Calculated properties

- BaCaAuGa (R3m): r²SCAN+SOC (remark: doubtful) average band velocity magnitude at E_F 3.581 10⁵ m/s
- Cu₇Ge (Fm-3m, #225): PET-OMat-S (machine-learned potential) lowest zone-center optical phonon frequency (negative if imaginary) 94.02 cm⁻¹